Computed values

Pb2SSe in I41/amd, (110) surface, 6.4 Å film; HSE06 hybrid DFT (remark: doubtful: it includes the strain energy of another functional's geometry); E_surf 0.6 J m-2